First-principles data

Within TM, rhombohedral CoPtCu₅ (R3m) (under biaxial strain of +2.4% in the (0001) plane) is found to have an electronic density of states near the Fermi level (within about 0.2 eV) of 0.485 states/eV per atom, a spin polarization near the Fermi level of -28.78 % and a largest on-site spin moment of 1.773 μ_B.
orthorhombic RuPt₂AgAl₄ (Pmmm) was studied in mBEEF, where its electronic density of states near the Fermi level (within about 0.2 eV) equals 0.280 states/eV per atom.
cubic niobium monoxide (Pm-3m) (shear strain of +2.25% between the [001] and [110] directions) was studied in AM05, where its electronic density of states near the Fermi level (within about 0.2 eV) equals 0.386 states/eV per atom, its ΔE vs. the undeformed cell equals 2.260 meV per atom and its stress in shear equals 2.588 GPa.
Within r²SCAN, rhombohedral In₂Al₂P₃Sb (R3m) (under biaxial strain of -3% in the (11-20) plane) is found to have an electronic density of states near the Fermi level (within about 0.2 eV) of 0.051 states/eV per atom, a ΔE vs. the undeformed cell of 19.45 meV per atom and an average of the two in-plane principal stresses (tension taken as positive) of -4.173 GPa.
orthorhombic V₂Cu₃Ni₃ (Pmmm) (under uniaxial strain of +2.4% in the [010] direction) was studied in TASK, where its electronic density of states near the Fermi level (within about 0.2 eV) equals 0.983 states/eV per atom, its spin polarization near the Fermi level equals 90.27 % and its largest on-site spin moment equals 2.158 μ_B.
cubic HfFe₂ (Fd-3m) (two-up, two-down spin sequence) was studied in WC, where its electronic density of states near the Fermi level (within about 0.2 eV) equals 1.512 states/eV per atom, its largest on-site spin moment equals 0.859 μ_B and its ΔE vs. the FM-start solution equals 132.3 meV per Fe atom.
Within GGA-PBEsol, monoclinic Ba₃Au₂P₄ (C2/m) (remark: doubtful) is found to have an electronic density of states near the Fermi level (within about 0.2 eV) of 0.353 states/eV per atom.
Within HSE, Sc6In2N (Fm-3m) (+3% biaxial strain in the (111) plane) is found to have an electronic density of states near the Fermi level (within about 0.2 eV) of 0.793 states/eV per atom.
Within PBEsol+D3(BJ), tetragonal BaLaS₂Br (P4/nmm) is found to have an electronic density of states near the Fermi level (within about 0.2 eV) of 0.195 states/eV per atom.
Within vdW-DF-cx, tetragonal AgIn₃Sb₃ (I4mm) is found to have an electronic density of states near the Fermi level (within about 0.2 eV) of 0.469 states/eV per atom.
rhombohedral NbB₃ (R-3m) was studied in GGA-PBEsol, where its electronic density of states near the Fermi level (within about 0.2 eV) equals 0.096 states/eV per atom.
Within BLYP, TiAl3-type TaPd₃ (+1% (110) biaxial strain, out-of-plane dimension fixed) is found to have an electronic density of states near the Fermi level (within about 0.2 eV) of 0.404 states/eV per atom and a mean Fermi velocity ⟨v_F⟩ of 5.038 10⁵ m/s.
Within HSE, tetragonal FeCo₈ (I4/mmm) is found to have an electronic density of states near the Fermi level (within about 0.2 eV) of 0.269 states/eV per atom, a spin polarization near the Fermi level of -29.24 % and a largest on-site spin moment of 3.265 μ_B.
monoclinic Cu₃Ag₃Sn₂Bi₂ (Pm) was studied in r²SCAN (remark: doubtful), where its electronic density of states near the Fermi level (within about 0.2 eV) equals 0.381 states/eV per atom.
tetragonal MoCo₃Si₂ (P4/mmm) was studied in GGA-PBEsol, where its electronic density of states near the Fermi level (within about 0.2 eV) equals 0.746 states/eV per atom, its spin polarization near the Fermi level equals 2.20 %, its Voigt–Reuss–Hill shear modulus equals 112.8 GPa, its aggregate Young's modulus Y (VRH) equals 295.4 GPa, its elastic stiffness c11 equals 373.9 GPa and its elastic stiffness c12 equals 179.4 GPa.
Within GGA-PBEsol, hexagonal CoPd₅ (P-6m2) (+1.6% (0001) biaxial strain, out-of-plane dimension fixed) is found to have an electronic density of states near the Fermi level (within about 0.2 eV) of 1.429 states/eV per atom, a spin polarization near the Fermi level of -47.99 %, a largest on-site spin moment of 2.067 μ_B, a μ_orb of the most magnetic element of 0.116 μ_B, a ΔE vs. the undeformed cell of 9.700 meV per atom and an average of the two in-plane principal stresses (tension taken as positive) of 6.713 GPa.